First-principles data

Calculations on cubic BN (F-43m) with Ge on 3.12% of the N sites (2.7×10²¹ cm⁻³) (periodic array of neutral dopants, at the undoped r2SCAN lattice, site symmetry 3m, no spin-orbit coupling) with LAK on r²SCAN geometries (remark: not checked against measurements; another form is close in energy, and other methods may prefer it) yield a calculated second-lowest majority-spin in-gap impurity band, mean energy above the VBM of 1.99 eV, a calculated E − EV at the bottom of the second-lowest majority-spin in-gap impurity band of 1.81 eV, a calculated maximum energy of the second-lowest majority-spin in-gap impurity band above the VBM of 2.23 eV, a filled fraction of the second-lowest in-gap impurity band (majority spin) of 100 %, a share on Ge of the second-lowest majority-spin impurity band in the gap of 34 % and a weight of the second-lowest majority-spin in-gap impurity band on the atoms neighboring Ge of 27 %.
Calculations on hexagonal SiC (4H, P6₃mc) with 3.0×10²¹ Be atoms/cm³ occupying 6.25% of the C positions (neutral dopants periodically arranged on quasi-cubic sites (4 Si neighbors, symmetry 3m), undoped lattice constants from r2SCAN, SOC omitted) with HSE06 on r²SCAN geometries (remark: not checked against measurements; another form is close in energy, and other methods may prefer it; the valence band edge is ill-defined) yield a calculated second-lowest majority-spin in-gap impurity band, mean energy above the VBM of 0.90 eV, a calculated E − EV at the bottom of the second-lowest majority-spin in-gap impurity band of 0.63 eV, a calculated maximum energy of the second-lowest majority-spin in-gap impurity band above the VBM of 2.64 eV, a filled fraction of the second-lowest in-gap impurity band (majority spin) of 89 %, a share on Be of the second-lowest majority-spin impurity band in the gap of 29 % and a weight of the second-lowest majority-spin in-gap impurity band on the atoms neighboring Be of 31 %.